{"formula": "aluminum (111) surface, bare before adsorption, with 1.2 × 10¹⁴ S atoms/cm² adsorbed", "case": "0.83 nm² supercell", "xc": "rev-vdW-DF2//r2SCAN+rVV10", "remark": "r2SCAN+rVV10 missed its lab check on level shifts", "electronic work function [eV]": 4.38, "Φ(modified) − Φ(unmodified) [eV]": 0.14}
{"formula": "N/Ru(10-11) adlayer system with atomic N", "case": "supercell area of 0.93 nm²", "xc": "rev-vdW-DF2", "WF at 8.6 per nm² [eV]": 5.96, "Δq_Bader per adsorbate (mean, negative for electron gain) at 8.6 nm⁻² [e]": -0.84, "WF at 9.7 per nm² [eV]": 6.13, "Δq_Bader per adsorbate (mean, negative for electron gain) at 9.7 nm⁻² [e]": -0.81, "WF at 11.9 per nm² [eV]": 6.40, "Δq_Bader per adsorbate (mean, negative for electron gain) at 11.9 nm⁻² [e]": -0.77}
{"formula": "an adlayer of Al(CH3) on Al-terminated γ-TiAl(110)", "case": "1.37 nm² cell", "xc": "rev-vdW-DF2", "WF at 0.7 per nm² [eV]": 4.21, "Δq_Bader per adsorbate (mean, negative for electron gain) at 0.7 nm⁻² [e]": -0.11, "WF at 4.4 per nm² [eV]": 4.02, "Δq_Bader per adsorbate (mean, negative for electron gain) at 4.4 nm⁻² [e]": -0.15, "WF at 5.8 per nm² [eV]": 4.14, "WF at 7.3 per nm² [eV]": 4.22}
{"formula": "molybdenum (100) surface, bare before adsorption, with 10.1 × 10¹⁴ S atoms/cm² adsorbed", "case": "0.79 nm² supercell", "xc": "RPBE//r2SCAN+rVV10", "remark": "r2SCAN+rVV10 missed its lab check on level shifts; r2SCAN+rVV10's magnetism here may be an artefact", "electronic work function [eV]": 4.51, "Φ(modified) − Φ(unmodified) [eV]": 0.61}
{"formula": "scandium trialuminide", "sg": "Pm-3m", "case": "free-standing (111) slab, 0.71 nm thick,, slab of 3 atomic layers, ordered H adlayer (3.5 atoms/nm²) on the top surface", "xc": "DFT (r2SCAN)", "remark": "this method missed its lab check on elements' work functions", "work function Φ averaged over both faces [eV]": 4.21}
{"formula": "adlayer of TiCp on Si-terminated C54-TiSi2(111)", "case": "supercell area of 1.36 nm²", "xc": "rev-vdW-DF2", "WF at 0.7 per nm² [eV]": 4.33, "Δq_Bader per adsorbate (mean, negative for electron gain) at 0.7 nm⁻² [e]": 0.81, "WF at 1.5 per nm² [eV]": 4.20, "Δq_Bader per adsorbate (mean, negative for electron gain) at 1.5 nm⁻² [e]": 0.78, "WF at 2.2 per nm² [eV]": 4.13, "Δq_Bader per adsorbate (mean, negative for electron gain) at 2.2 nm⁻² [e]": 0.75}
{"formula": "atomic F adlayer on Si-terminated Mo5Si3(110)", "case": "supercell area of 1.01 nm²", "xc": "rev-vdW-DF2", "remark": "the surface itself rearranges; at best metastable in rev-vdW-DF2; may be far too high, as forms that rebuild the surface were set aside", "WF at 17.9 per nm² [eV]": 6.80, "Δq_Bader per adsorbate (mean, negative for electron gain) at 17.9 nm⁻² [e]": -0.80}
{"formula": "niobium disilicide", "sg": "P6222", "case": "unsupported nanowire of diameter 0.65 nm with its axis along [0001], made, 15 atoms/cell, cell formula Nb5Si10", "xc": "PBEsol on rescaled r2SCAN geometries", "remark": "this method missed its lab check on elements' work functions; partly reconstructed from the ideal cut", "workfunction ϕ [eV]": 4.53}